First-principles data

With PBE, we obtain for ordered Ga0.5Al0.5N [Cm] (-1.2% biaxial strain in the (001) plane) an electron effective mass of 0.24 electron masses. Calculations on MgCdZnTe3 [P3m1] (+1% biaxial strain in the (0001) plane) with SevenNet-l3i5 (machine-learned potential) yield an energy relative to the unstrained cell of 1.388 meV/atom and a mean in-plane stress, positive in tension of 0.658 GPa. With MACE-MPA-0 (machine-learned potential), we obtain for Al3SbAs2 [P3m1] a lowest optical phonon at the zone centre (negative if imaginary) of 55.24 cm⁻¹. With SevenNet-l3i5 (machine-learned potential), we obtain for WMoAl10 [P312] a formation energy of -0.2 eV per atom.